Ti6CN5 (Cmmm, #65) by SevenNet-0 (machine-learned potential) -> incompressibility 277 GPa
Pb2SSe (P4/nmm, #129) by PBEsol -> lattice constant a 4.245 angstrom, unit-cell parameter c 12.03 angstrom
KAlTe2 (I4/mcm, #140) by PBEsol -> density 4.274 g/cc, nearest-neighbor distance averaged over all atoms 2.852 angstrom, lattice constant a 8.505 angstrom, unit-cell parameter c 6.902 angstrom, mean nearest-neighbour (NN) distance of aluminum for a coordination number of 4 2.653 angstrom
Ca2Pd2Ge (Fdd2, #43), (100) surface, 4.9-Å-thick slab by PBE (remark: doubtful: it includes the strain energy of another functional's geometry) -> surface energy per unit area 1.08 J/m2